Q: What does HSE12s give for inverse Heusler CoFe$_2$Si [F$\bar{4}$3m] (remark: doubtful: the cells may be in different spin or electronic states, so their differences needn't come from the stated change)?
A: The density of states within about 0.2 eV of the Fermi level is 0.812 states/eV per atom, the spin polarisation near the Fermi level is -72.92 % and the largest spin moment on one atom is 3.138 μB.

Q: What does GAM give for AlIn$_2$N$_2$As [P3m1] (under biaxial strain of -2% in the (0001) plane)?
A: The mean in-plane stress, positive in tension is -3.399 GPa.

Task: estimate the r2SCAN result for Ru$_7$Nb$_2$ [C2/m].
Answer: volume 14.9 Å³/atom

Q: What does r2SCAN give for Sn$_3$In$_5$AuPd$_3$ [Cm]?
A: The density of states within about 0.4 eV of the Fermi level is 0.334 states/eV per atom.